Calculated properties

At the r2SCAN on HSE06 geometries level, an indium-on-hafnium substitution next to the lithium interstitial in m-HfO₂ (q = +1, S = 1/2, approximately C1 symmetry) shows a net spin on all the Hf atoms of -0.04 electrons, a net spin on all the In atoms of 0.00 electrons, a net spin on all the Li atoms of 0.00 electrons and a net spin on all the O atoms of 1.04 electrons.